First-principles data

Task: estimate the DFT (PBEsol) result for (La, Al) co-substituted perovskite CaTiO3 (3 La on Ca sites and 3 Al on Ti sites per 8 formula units) (single stress-free SQS cell, P1) (remark: not checked against measurements).
Answer: lowest Γ-point optical phonon frequency (40-atom cell, no LO-TO splitting) 80 cm-1 and maximum optical phonon frequency at Γ (40-atom cell, LO–TO splitting neglected) 797 cm-1

Q: What does CCSD(T)//ωB97X-D3(BJ) give for the gas-phase dissociative ionization e⁻ + ZnEtI → ZnI⁺ + C2H5 + 2 e⁻ (remark: not checked against measurements)?
A: The thermochemical threshold at 0 K is 11.20 eV.

Task: estimate the ωB97X-D3(BJ) result for the transition state of the gas-phase protolysis Ru(C2H5)Cp(CO)2 + CH3OH → Ru(CH3O)Cp(CO)2 + C2H6 (singlet path).
Answer: length of the forming H–C bond 1.30 angstrom and Mayer bond index for the forming H-C bond 0.53

Task: estimate the r2SCAN meta-GGA result for an In atom (with a share of the trapped electrons; neighbours O at 2.17, 2.25 and 2.48 Å; nearest metal Zn at 2.65 Å; 3.49 Å from the defect) at interstitial H (charge -1; as a hydroxyl; nearest metals Ga at 2.5 Å, Zn at 2.6 Å, Zn at 2.7 Å, In at 2.7 Å and Zn at 2.8 Å) in amorphous InGaZnO4 quenched at 270 K/ps (remark: not checked against measurements; a learned potential made the glass; it may ionize in a larger cell; metals trap two of the electrons, and in HSE06 such forms are almost never as stable as charge +1; includes a lasting rearrangement of the glass; without the cell's charged background, about 0.2 eV higher per unit of positive charge; with the core hole its sign may differ).
Answer: In 1s XPS binding energy shift (initial-state approximation) referenced to the mean of all In sites in the defect-free film 0.29 eV and initial-state contribution to the In 1s binding energy shift, referenced to the same atom with no defect present 0.43 eV